When an H atom (of a hydroxyl; nearest O at 0.970 and 2.48 Å; its O has Zn at 1.97 Å (which has 4 O), Zn at 2.17 Å (4 O), In at 2.20 Å (5 O)) at interstitial H (charge +1; as a hydroxyl; nearest metals Zn at 2.4 Å, In at 2.6 Å, Zn at 2.6 Å, Zn at 2.8 Å and In at 2.9 Å) in a-InGaZnO4 at a low density of 5.24 g/cm³ is calculated with HSE06 on r2SCAN geometries (remark: such values missed their lab check, which had only other elements; a learned potential made the glass), the ²H quadrupole coupling constant C_Q is 0.290 MHz and the quadrupolar asymmetry is 0.04.